Calculated properties

[r2SCAN+rVV10] β-Si3N4(10-10) surface bearing 4.5 NH2 and 4.5 NH per nm², with 0.8 HCl per nm² adsorbed, cell area 1.32 nm²: highest occupied state of the slab's upper half relative to the vacuum level = -5.02 eV, lowest unoccupied state in the upper half of the slab, referenced to the vacuum level = -1.00 eV